crystal; symmetry; functional; net moment [μB per atom]
V5Ru4Co; P4/mmm, No. 123; BEEF-vdW; 0.32
Pt3Ni3Cd2; Pmmm, No. 47; HSE06 hybrid DFT; 0.37
Fe5Co2Ni5; C2/m, No. 12; vdW-DF-C09; 1.60
IrCo2PtSi4; Pmmm, No. 47; MVS; 0.22